Compound & Symmetry & System & Theory & Remark & Result \\
\hline
rhombohedral PbZrO3 & R-3 & - & HSE & doubtful: it relaxed to a cell whose proportions differ from the given one's by over 8% & calculated band gap 4.04 eV \\
tetragonal Ba2Au3Zn4Al & P-4m2 & neutral Zn vacancy (site 2 of 3), 40-atom cell & r²SCAN & - & D(E) averaged from about 0.4 eV below to about 0.4 eV above EF 0.468 states/eV per atom \\
trigonal V10Si6C & P-31m & neutral vanadium vacancy (site 1 of 3), 34-atom cell & BEEF-vdW & - & D(E) averaged from about 0.4 eV below to about 0.4 eV above EF 0.692 states/eV per atom \\
monoclinic LaSc2Rh9 & C2/m & - & PET-OMAD-S (machine-learned potential) & doubtful: the cell is unstable against strain in DFT & bulk modulus 184 GPa \\